TM run on C10H8N2S (P-1), at 4.5 GPa finished: calculated minimum direct band gap = 3.067 eV
DFT (LDA) run on Cs-Ca-Bi compound CsCaBi (P4/nmm), at 3 GPa (remark: doubtful) finished: hole effective mass m_h* harmonically averaged over directions = 2.231 m_e
DFT (PBEsol) run on Nd2InNO3 (I4mm) finished: mass density = 7.583 g/cm³, mean nearest-neighbor separation = 2.119 angstrom, a-axis lattice constant = 3.835 angstrom, c-axis lattice parameter = 13.86 angstrom, average distance from the In site to its 6 nearest neighbors = 2.231 angstrom
r²SCAN+D4 run on Au2CdSiSe4 (Pmn2_1) (remark: doubtful) finished: hole effective mass m_h* harmonically averaged over directions = 0.659 m_e